DFT results

Crystal	Space group	Case	Theory	Result
ordered Hf<sub>0.8</sub>Ti<sub>0.2</sub>N	R-3m, #166	S<sub>i</sub>	r2SCAN	volume that one added S atom takes up 24.8 Å³; change of the cell's net moment with one S atom added 0.00 μB
HgY<sub>4</sub>Se<sub>2</sub>	Cmcm, #63	neutral V<sub>Se</sub>, Se-rich	r2SCAN+rVV10	formation energy 4.58 eV